As1 Au2 Cu1 in P4/mmm / MS0 (remark: doubtful) / Fermi velocity averaged over the Fermi surface: 8.093 10⁵ m/s
HfZrCo2Cu2Zn2 in P-4m2 / HISS / net spin moment: 0.45 Bohr magnetons per atom
Ni5Co2SiGe3 in P3m1 / MACE-MPA-0 (machine-learned potential) / min. optical phonon freq. at Γ (imag. as negative): 46.39 cm-1
Cd1 Pd2 in P6_3/mmc / r²SCAN (remark: doubtful) / D_calc: 10.84 g/cc
Al3 In1 P2 Sb2 in Cmm2 / MACE-MPA-0 (machine-learned potential) / modulus of rigidity (Hill average): 29.72 GPa / E_VRH: 77.39 GPa / polycrystalline Poisson's ratio ν (Hill average): 0.302 / Vickers hardness (empirical model): 4.488 GPa / polycrystalline P-wave velocity: 5.131 km s⁻¹ / v_t (polycrystal): 2.733 km s⁻¹
Co4 Ir3 in R3m, under uniaxial strain of +1% in the [1-100] direction / r²SCAN / calculated E_gap: 0.00 eV
Al1 In1 Se2 in Cm / HSE06 / calculated direct band gap: 1.590 eV
W5Ag3 in Cmm2 / MS0 (remark: doubtful: it includes the strain energy of another functional's geometry) / formation energy from the elements: 0.35 eV atom⁻¹
NaHgF3 in R3c / LDA (remark: doubtful: it relaxed to a cell whose proportions differ from the given one's by over 8%) / harmonic mean of the directional hole effective masses: 4.544 m₀ / elastic constant C11: 102.0 GPa / elastic constant C12: 68.92 GPa / elastic constant C13: 41.62 GPa / elastic constant C33: 48.39 GPa
Bi1 O8 Si1 Sr1 V1 in P3 / HSE06 / calculated direct band gap: 2.857 eV
Co1 Ge1 Zr1 in Pnma / r²SCAN / near-Fermi-level density of states (DOS, window half-width ≈ 0.4 eV): 0.667 states/eV per atom
BaTa2S6 in C2/m, -1% biaxial strain in the (100) plane / PET-OMat-S (machine-learned potential) / energy relative to the unstrained structure: 1.367 meV per atom / half-trace of the in-plane stress tensor (compression negative): -0.785 GPa
In6 Sn1 Te10 in R-3m / LDA / near-Fermi-level density of states (DOS, window half-width ≈ 0.4 eV): 0.401 states/eV per atom
Cd1 Cl8 Cu4 Hg1 in Amm2 / LDA (remark: doubtful: it includes the strain energy of another functional's geometry) / formation energy from the elements: -0.69 eV atom⁻¹
Ga4 S1 Se3 in P6_3mc, under uniaxial strain of +2.4% in the [1-100] direction / rev-vdW-DF2 / V/N: 24.5 Å³/atom
Mn3 Se4 Tl2 in Fmmm / MACE-MPA-0 (machine-learned potential) (remark: not the ground state; doubtful: it relaxed to a cell whose proportions differ from the given one's by over 8%) / V/N: 26.6 Å³/atom